First-principles data

- AlGa4N3As2 (#1): HSE06 hybrid DFT mean distance from Al to its 2 nearest neighbours 1.903 Å
- BaIrAl2In2 (#26): r2SCAN meta-GGA mean distance from Al to its 2 nearest neighbours 2.602 Å
- Lu4Al3GaC4 (#8): r2SCAN meta-GGA mean distance from Al to its 2 nearest neighbours 2.045 Å
- Al4N3P (#6): r2SCAN meta-GGA mean distance from Al to its 2 nearest neighbours 1.928 Å